DFT results

- Cu3RhN [Pm-3m]: DFT-LDA (remark: doubtful: it includes the strain energy of another functional's geometry) formation energy 0.26 eV per atom
- BiSbSe2Te, 2D sheet, two layers, parallel, Se over Te: r2SCAN+D3(BJ) valence band maximum below the vacuum level 5.62 eV
- LaYCF [R-3m], 2 + 2 superlattice: PET-MAD-S 1.6 (machine-learned potential) formation energy -1.75 eV per atom
- Ga2SeS, 2D sheet: HSEsol calculated minimum direct energy gap 3.229 eV